Calculated properties

When 2L WSe2 (3R, AbA/BcB) (stacking sequence read from the bottom up, capital letters denote anions) is calculated with HSE06 on r2SCAN+rVV10 geometries (remark: not checked against measurements), the valence-band splitting Δv(K) between the two highest bands is 51 meV and the ⟨φ⟩_top − ⟨φ⟩_bottom (layer averages of the electrostatic potential at the atoms) is -43.7 mV. When a parallel bilayer of WS2 in AbA BcB stacking (under a vertical pressure of 2 GPa, sites lettered from the bottom, anions in capitals) is calculated with HSE06 on r2SCAN+rVV10 geometries (remark: not checked against measurements), the valence-band splitting Δv(K) between the two highest bands is 86 meV and the ⟨φ⟩_top − ⟨φ⟩_bottom (layer averages of the electrostatic potential at the atoms) is -74.6 mV. When 2L MoSe2 (3R, AbA/BcB) (out-of-plane pressure of 0.5 GPa, stacking labeled bottom to top, anions in uppercase) is calculated with rev-vdW-DF2 with spin-orbit coupling (remark: not checked against measurements), the valence-band splitting Δv(K) between the two highest bands is 69 meV and the ⟨φ⟩_top − ⟨φ⟩_bottom (layer averages of the electrostatic potential at the atoms) is -58.6 mV.